First-principles data

With r²SCAN+rVV10, we obtain for Co2Si3Ge (Pn-3m, No. 224) (remark: doubtful: it includes the strain energy of another functional's geometry) a formation energy per atom of -0.31 eV per atom.

Calculations on ScTiNO2 (Imma) with MACE-MPA-0 (machine-learned potential) yield a formation energy per atom of -2.58 eV per atom.

With r2SCAN, we obtain for Ag3AuSb4Te4 (P-1, No. 2) (P-1 order with 33% unlike pairs) (remark: doubtful: it includes the strain energy of another functional's geometry) a formation energy per atom of -0.01 eV per atom.

With MACE-MPA-0 (machine-learned potential), we obtain for CaLa2HfO6 (calcium lanthanum hafnium oxide) (R-3, No. 148) a formation energy per atom of -3.55 eV per atom.

With rVV10, we obtain for C2H14F4O5TeZr (P-1) a formation energy per atom of -1.29 eV per atom.

Calculations on the Fe-Rh-Pt compound Fe5RhPt2 (I4/mmm, No. 139) with SCAN+rVV10 (remark: doubtful: it includes the strain energy of another functional's geometry) yield a formation energy per atom of -0.29 eV per atom.

With r2SCAN, we obtain for Fe2Te3 (iron telluride) (R-3, No. 148) (remark: doubtful) a formation energy per atom of 0.00 eV per atom.

Calculations on InGaAl8As4Sb6 (Pm) with AM05 (remark: doubtful: it includes the strain energy of another functional's geometry) yield a formation energy per atom of -0.19 eV per atom.